Simulation summary

AlBN2 (space group Amm2)
functional: DFT-LDA
remark: doubtful: it includes the strain energy of another functional's geometry
ΔHf: -1.05 eV/atom

Cu10Hg2Sb4S13 (space group I-42m), -2% biaxial strain in the (001) plane
functional: DFT (PBEsol)
out-of-plane strain ε⊥ for the (001) orientation: 2.733 %

Ba2HfZrO6 (space group P4/mmm), -1.6% biaxial strain in the (110) plane
functional: SCAN
strain-induced change in total energy: 8.847 meV per atom
average in-plane normal stress (+ tensile, − compressive): -5.934 GPa

Sb2STe2, ultrathin sheet, biaxial strain ε∥ = -1.2%
functional: r2SCAN meta-GGA
effective mass of electrons: 0.18 m_e

Cs2HgPBr6 (space group P4/mmm)
functional: DFT (PBEsol)
electronic density of states near the Fermi level (within about 0.2 eV): 0.124 states/eV per atom

Mg2SnZn2O5 (space group #160)
functional: DFT (PBE)
theoretical density: 4.671 g/cm³
mean nearest-neighbour distance: 2.028 angstrom
a-axis lattice constant: 3.300 angstrom
lattice parameter c: 42.77 angstrom
mean Sn-site bond distance (CN = 4): 2.341 angstrom

Al4P3As (space group Amm2)
functional: DFT (PBEsol)
static dielectric constant ε0: 10.8

tetragonal bismuth oxybromide
functional: CHGNet 0.3.0+D3(BJ) (machine-learned potential)
Hill shear modulus: 13.62 GPa
Hill-averaged Young's modulus: 35.08 GPa
elastic stiffness constant C11: 81.54 GPa
elastic stiffness constant C12: 44.42 GPa
elastic stiffness constant C13: 16.27 GPa
elastic stiffness constant C33: 17.85 GPa

MnPtNi2 (space group R-3m)
functional: DFT-LDA
remark: not the ground state; doubtful: it includes the strain energy of another functional's geometry
ΔHf: 0.11 eV/atom

Cd2ZnTe3 (space group #119)
functional: DFT (PBE)
a-axis lattice constant: 4.571 angstrom
lattice parameter c: 19.48 angstrom
theoretical density: 5.491 g/cm³
mean nearest-neighbour distance: 2.780 angstrom

TiCl4 (space group P2/c), on the lattice of HfCl4
functional: PBE+D3(BJ)
remark: doubtful
directionally averaged hole effective mass (harmonic mean): 3.181 m_e

Sn2PtS5Se (space group Cm)
functional: PBE+D3(BJ)
calculated bandgap energy: 0.83 eV